GeSbP in Pm
functional: r2SCAN+rVV10
average phonon frequency of the Ge atoms: 180 cm⁻¹
average phonon frequency of the Sb atoms: 110 cm⁻¹
average phonon frequency of the P atoms: 275 cm⁻¹

SnMgAg$_{2}$Te$_{4}$ in I$\bar{4}$2m, electron transport
functional: r2SCAN+SOC
remark: The undoped crystal's own electrons and holes change the coefficient by 10 μV/K or more up to 10¹⁸ per cm³ at 600 K and up to 10¹⁹ at 900 K, and the second set's often at heavier doping and lower temperature too. Those values hang on the gap, and on giving electrons and holes the same relaxation time. r2SCAN usually makes a gap too narrow. HSE06 gives these bands a gap of 0.64 eV
thermopower at 600 K for a doping level of 1e+18 cm⁻³: -235 μV K⁻¹
thermopower at 600 K for a doping level of 1e+19 cm⁻³: -230 μV K⁻¹
thermopower at 600 K for a doping level of 1e+20 cm⁻³: -137 μV K⁻¹
thermopower at 600 K for a doping level of 1e+21 cm⁻³: -58 μV K⁻¹

CuAsO2 in C2
functional: DFT (r2SCAN)
electronic dielectric constant: 4.70
ionic dielectric constant: 3.41
optical index n: 2.17
birefringence δ: 0.201
normal-incidence reflectivity from ε$_{∞}$: 0.136
α$_{e}$: 7.74 Å³ per formula unit

fluorite-type SrCl$_{2}$ in Fm$\bar{3}$m, electron transport
functional: r2SCAN+SOC
thermopower at 600 K for a doping level of 1e+18 cm⁻³: -651 μV K⁻¹
thermopower at 600 K for a doping level of 1e+19 cm⁻³: -453 μV K⁻¹
thermopower at 600 K for a doping level of 1e+20 cm⁻³: -260 μV K⁻¹
thermopower at 600 K for a doping level of 1e+21 cm⁻³: -96 μV K⁻¹